DFT results

1. layered hexagonal GaN alloyed with Mg and Hf (12.5% and 12.5% of the cation sublattice, respectively), flat layers imposed, stress-free, Ga₃₆Mg₆Hf₆N₄₈ SQS supercell, one configuration: r2SCAN+rVV10 average Bader charge per Ga atom 1.69 e, average Bader charge per Hf atom 2.36 e, average Bader charge per Mg atom 1.71 e, average Bader charge per N atom -1.77 e
2. layered hexagonal GaN alloyed with Mg and Zr (12.5% and 12.5% of the cation sublattice, respectively), flat layers imposed, stress-free, Ga₃₆Mg₆Zr₆N₄₈ SQS supercell, one configuration: r2SCAN+rVV10 average Bader charge per Ga atom 1.68 e, average Bader charge per Zr atom 2.32 e, average Bader charge per Mg atom 1.71 e, average Bader charge per N atom -1.77 e
3. Er-doped zinc-blende GaN (50% of cations replaced), stress-free, Ga₂₄Er₂₄N₄₈ SQS supercell, one configuration: r2SCAN+rVV10 average Bader charge per Ga atom 1.58 e, average Bader charge per Er atom 1.88 e, average Bader charge per N atom -1.73 e
4. Be-doped wurtzite GaN with 6.25% cation substitution and compensating N vacancies on 2.08% of N sites, stress-free, Ga₄₅Be₃N₄₇ SQS supercell, one configuration: r2SCAN+rVV10 average Bader charge per Ga atom 1.66 e, average Bader charge per Be atom 1.73 e, average Bader charge per N atom -1.70 e
5. zinc blende GaN with Zn on 12.5% of the cation sites and compensating vacancies on 4.17% of the N sites, stress-free, one quasi-random Ga42Zn6N46 cell: r2SCAN+rVV10 average Bader charge per Ga atom 1.64 e, average Bader charge per Zn atom 1.04 e, average Bader charge per N atom -1.63 e
6. Gd-doped zinc-blende GaN (8.33% of cations replaced), stress-free, Ga₄₄Gd₄N₄₈ SQS supercell, one configuration: r2SCAN+rVV10 average Bader charge per Ga atom 1.64 e, average Bader charge per Gd atom 1.88 e, average Bader charge per N atom -1.66 e
7. polar orthorhombic (Pca2_1) ZrO₂, Ga on 6.25% of cation sites, Sc on 6.25% of cation sites, compensating O vacancies on 3.12% of O sites, stress-free, Zr₂₈Ga₂Sc₂O₆₂ SQS supercell, one configuration: r2SCAN+rVV10 (remark: the polar phase is strongly distorted) average Bader charge per Ga atom 2.00 e, average Bader charge per Zr atom 2.68 e, average Bader charge per Sc atom 2.11 e, average Bader charge per O atom -1.34 e
8. tetragonal (P42/nmc) Hf₀.₅Zr₀.₅O₂ co-doped with Ga on 6.25% and Sc on 6.25% of the cation sites, with compensating vacancies on 3.12% of the O sites, stress-free, Hf₁₄Zr₁₄Ga₂Sc₂O₆₂ SQS supercell, one configuration: r2SCAN+rVV10 average Bader charge per Ga atom 1.98 e, average Bader charge per Hf atom 2.73 e, average Bader charge per Zr atom 2.69 e, average Bader charge per Sc atom 2.13 e, average Bader charge per O atom -1.36 e
9. NaCl-type Al₀.₇₅Sc₀.₂₅N with Ga substituting 33.3% of the cations, stress-free, Al₂₀Ga₁₆Sc₁₂N₄₈ SQS supercell, one configuration: r2SCAN+rVV10 average Bader charge per Ga atom 1.73 e, average Bader charge per Sc atom 1.91 e, average Bader charge per Al atom 2.52 e, average Bader charge per N atom -2.10 e
10. h-BN-like GaN with 50% Sc substitution on the cation sublattice, layers constrained to be planar, ε_xx = ε_yy = +3% referred to the wurtzite phase's (0001) plane, one SQS realization, Ga₂₄Sc₂₄N₄₈: r2SCAN+rVV10 average Bader charge per Ga atom 1.66 e, average Bader charge per Sc atom 1.89 e, average Bader charge per N atom -1.77 e
11. La-substituted wurtzite GaN (33.3% cation-site substitution), (0001) layer biaxially strained by +2%, one Ga₃₂La₁₆N₄₈ quasirandom cell, no configurational averaging: r2SCAN+rVV10 average Bader charge per Ga atom 1.58 e, average Bader charge per La atom 1.84 e, average Bader charge per N atom -1.66 e
12. Ga-doped zinc-blende Al₀.₇₅Sc₀.₂₅N (50% of cations replaced), stress-free, Ga₂₄Sc₁₂Al₁₂N₄₈ SQS supercell, one configuration: r2SCAN+rVV10 average Bader charge per Ga atom 1.62 e, average Bader charge per Sc atom 1.88 e, average Bader charge per Al atom 2.49 e, average Bader charge per N atom -1.90 e